With r2SCAN, we obtain for Sr3TlSn3Bi [Pm] a formation energy per atom of -0.60 eV per atom.
With r2SCAN, we obtain for PtCo₂ [Cmcm] a formation energy per atom of -0.08 eV per atom.
With PBEsol, we obtain for CoTi2S4 [Fd-3m] a formation energy per atom of -1.16 eV per atom.
With r2SCAN, we obtain for K8LaMn [C2/m] a formation energy per atom of 0.05 eV per atom.
With r2SCAN+rVV10, we obtain for Ti₂ZrCl₆ [P3̄1m] a formation energy per atom of -1.86 eV per atom.
Calculations on FeSc₂O₅H [R3m] with r2SCAN yield a formation energy per atom of -2.74 eV per atom.
With r2SCAN+U, we obtain for Co₃Rb₃F₁₄ [C2/m] a formation energy per atom of -2.28 eV per atom.
With r2SCAN+rVV10, we obtain for PbYCl5 [Pna21] a formation energy per atom of -2.15 eV per atom.
With PBE, we obtain for Pt₅B₄ [Cmcm] a formation energy per atom of -0.13 eV per atom.
With r2SCAN+rVV10, we obtain for LiScSe2 [Cmme] a formation energy per atom of -1.80 eV per atom.
With HSE06, we obtain for beta1-ThK₂F₆ a formation energy per atom of -3.75 eV per atom.
Calculations on CoLaBr [P3̄m1] with r2SCAN yield a formation energy per atom of -1.07 eV per atom.
With r2SCAN, we obtain for CdPt₂HfSb₂ [I4̄2d] a formation energy per atom of -0.74 eV per atom.
With r2SCAN, we obtain for Zn₂Pd₃Sr₂Na [Cmcm] a formation energy per atom of -0.47 eV per atom.
With r2SCAN, we obtain for CdBr₂ [Pnnm] a formation energy per atom of -1.02 eV per atom. As measured, CdBr2 (R-3m) has a formation enthalpy of -1.1 eV/atom (298 K).
Calculations on K3AlO3 [C2/m] with r2SCAN yield a formation energy per atom of -2.17 eV per atom.